{"formula": "BaPdSn₃ intermetallic", "sg": "I4mm", "xc": "anisotropic Eliashberg theory in PBEsol", "superconducting temperature by anisotropic Eliashberg theory [K]": 0.0}
{"formula": "actinium aluminum silicide (AcAlSi)", "sg": "P6̄m2", "xc": "anisotropic Eliashberg theory in PBEsol", "superconducting temperature by anisotropic Eliashberg theory [K]": 0.0}
{"formula": "Sc3BN", "sg": "I4mm", "xc": "anisotropic Eliashberg theory in PBEsol", "superconducting temperature by anisotropic Eliashberg theory [K]": 9.7}
{"formula": "Y₂IrIn₈ intermetallic", "sg": "P4/mmm", "xc": "anisotropic Eliashberg theory in PBEsol", "superconducting temperature by anisotropic Eliashberg theory [K]": 0.0}
{"formula": "HfBe₂ intermetallic", "sg": "P6₃/mmc", "xc": "anisotropic Eliashberg theory in PBEsol", "superconducting temperature by anisotropic Eliashberg theory [K]": 0.0}
{"formula": "lanthanum platinum silicide (LaPt₃Si)", "sg": "P4mm", "xc": "anisotropic Eliashberg theory in PBEsol", "superconducting temperature by anisotropic Eliashberg theory [K]": 1.0, "observed": "superconducting temperature 0.6 K"}
{"formula": "tetragonal yttrium dicarbide", "xc": "anisotropic Eliashberg theory in PBEsol", "superconducting temperature by anisotropic Eliashberg theory [K]": 2.7, "observed": "superconducting temperature 4 K"}
{"formula": "strontium rhodium platinum hydride (Sr₂RhPtH₆)", "sg": "Fm3̄m", "xc": "anisotropic Eliashberg theory in PBEsol", "superconducting temperature by anisotropic Eliashberg theory [K]": 0.0}